DFT results

With LC-ωPBE-D3(BJ)/SMD//B3LYP-D4, we obtain for the Hf(OH)3-NHHf(OH)3 + H2O2 reaction (aq, Hf–N cleavage, O–O retained, cluster model of oxidized Hf nitride surface) (3 further explicit waters, etchant at 1 mol/L, a path on which the metal first binds the new group) (remark: this method missed its lab check; includes the metal's uptake of water; the metal may hold too few waters; forms with a further bridge, which can be much lower, were left out) a ΔG of the reactant complex vs. separated reactants (25 °C) of -163.9 kJ/mol, a first transition-state free energy with respect to infinitely separated reactants (hafnium–oxygen bond formation and hydrogen transfer, 25 °C) of -100.9 kJ/mol, a ΔG of the first intermediate (bond unbroken, new non-aqua ligand on the metal) vs. separated reactants at 25 °C of -169.6 kJ/mol, a Gibbs free energy change at 25 °C from the separated reactants to the second intermediate, with the bond intact and a new non-water ligand on the metal center of -164.9 kJ/mol and a Gibbs energy ΔG of the post-reactive complex relative to the reactants at infinite separation (25 °C) of -239.5 kJ/mol. With LC-ωPBE-D3(BJ)/SMD//B3LYP-D4, we obtain for the reaction of PO(OH)2-OPO(OH)2 (phosphosilicate glass model cluster) with HF in water to break the P–O bond (3 further explicit waters, etchant at 1 mol/L, associative path) (remark: this method missed its lab check) a ΔG of the reactant complex vs. separated reactants (25 °C) of -22.3 kJ/mol, a first transition-state free energy with respect to infinitely separated reactants (phosphorus–fluorine bond formation and hydrogen transfer, 25 °C) of 61.9 kJ/mol, a free energy of intermediate 1 (adduct) at 25 °C with respect to the separated reactants of 33.1 kJ/mol, a relative Gibbs energy of the adduct INT2 (25 °C, separated reactants as zero) of 10.1 kJ/mol, a Gibbs energy of the third activated complex (breaking of the P-O bond and transfer of H) minus that of the separated reactants at 25 °C of 17.9 kJ/mol and a Gibbs energy ΔG of the post-reactive complex relative to the reactants at infinite separation (25 °C) of -47.8 kJ/mol. With DLPNO-CCSD(T)/CBS//B3LYP-D4 plus ωB97M-V/SMD solvation, we obtain for rupture of the silicon–carbon bond of the low-k organosilicate model compound SiF3-CH3 by the combined action of HF and H3O⁺ in an aqueous medium (3 further explicit waters, etchant at 1 mol/L, its parts already together, associative path) (remark: this method missed its lab check) a ΔG of the reactant complex vs. separated reactants (25 °C) of 35.3 kJ/mol, a ΔG_TS1 relative to the sum of the isolated reactants (Si–F bond making, T = 25 °C) of 58.6 kJ/mol, a Gibbs free energy change for forming the intermediate adduct from the separated reactants at 25 °C of 51.6 kJ/mol, a Gibbs energy of the second transition state relative to the separated reactants (Si-O forms, Si-C breaks and H transfer, 25 °C) of 158.2 kJ/mol and a Gibbs energy ΔG of the post-reactive complex relative to the reactants at infinite separation (25 °C) of -45.7 kJ/mol. With LC-ωPBE-D3(BJ)/SMD//B3LYP-D4, we obtain for aqueous-phase oxidation of the germanium–hydrogen bond of GeH2(GeH3)-H, a cluster representing germanium, by peroxyacetic acid (3 further explicit waters, etchant at 1 mol/L, one-step oxidation) (remark: this method missed its lab check) a ΔG of the reactant complex vs. separated reactants (25 °C) of 20.8 kJ/mol, a Gibbs free energy of activation relative to the separated reactants at 25 °C (Ge–O and H–O forming, Ge–H and O–O breaking, 2 H transferred) of 149.3 kJ/mol and a Gibbs energy ΔG of the post-reactive complex relative to the reactants at infinite separation (25 °C) of -342.2 kJ/mol.